Simulation summary

According to HSE06, PtCaSr2Ba [P4/mmm, No. 123] has a density of states within about 0.2 eV of the Fermi level of 0.643 states/eV per atom. At the HSE06 level, TiHfCSb [P-6m2, No. 187] shows a density of states within about 0.2 eV of the Fermi level of 0.446 states/eV per atom. At the HSE06 level, GaZn2La3 [P4/mmm, No. 123] shows a density of states within about 0.2 eV of the Fermi level of 0.905 states/eV per atom. According to PBEsol, InV2 [I4/mmm, No. 139] has a density of states within about 0.2 eV of the Fermi level of 0.705 states/eV per atom, a mean Fermi velocity of 3.465 10⁵ m/s, a shear modulus (Hill average) of 90.95 GPa, a Young's modulus (Hill average) of 226.2 GPa, an elastic constant C11 of 248.4 GPa and an elastic constant C12 of 118.5 GPa. At the LDA level, Ag3Sc2Mg2 [R-3m, No. 166] (keeping the Mg2Sc2Pt3 lattice) shows a density of states within about 0.2 eV of the Fermi level of 0.568 states/eV per atom. At the r²SCAN level, Ni2AgGa2 [P-3m1] (on the lattice of Pt2AgGa2) shows a density of states within about 0.2 eV of the Fermi level of 0.538 states/eV per atom. At the PBEsol level, Ni6HfGe [P-6m2, No. 187] shows a density of states within about 0.2 eV of the Fermi level of 0.483 states/eV per atom, a shear modulus (Hill average) of 67.97 GPa, a Young's modulus (Hill average) of 183.6 GPa, an elastic constant C11 of 309.4 GPa, an elastic constant C12 of 154.2 GPa and an elastic constant C13 of 142.7 GPa. According to r²SCAN, AlGa5Ag2 [I4/mmm, No. 139] has a density of states within about 0.2 eV of the Fermi level of 0.386 states/eV per atom. According to WC, cubic perovskite BaMoO3 [Pm-3m] has a density of states within about 0.2 eV of the Fermi level of 0.376 states/eV per atom. According to HISS, PdPtSr4 [C2/m, No. 12] has a density of states within about 0.2 eV of the Fermi level of 0.299 states/eV per atom. At the HISS level, AlTa2C MAX phase shows a density of states within about 0.2 eV of the Fermi level of 0.270 states/eV per atom. According to r²SCAN, MgInTi4C2 [P-6m2, No. 187] has a density of states within about 0.2 eV of the Fermi level of 0.529 states/eV per atom.